First-principles data

r²SCAN+U+rVV10 predicts that vanadium(II) fluoride (P-3m1) has a calculated bandgap energy of 2.84 eV.
DFT-HSE06 predicts that Sr4Al6WO16 (I-43m) has a calculated bandgap energy of 5.22 eV.
r²SCAN+rVV10 predicts that Cu₃Hg₂I₇ (C222₁) has a calculated bandgap energy of 0.64 eV.
DFT-HSE06 predicts that SrCa(O₂)₂ (C2) has a calculated bandgap energy of 5.11 eV.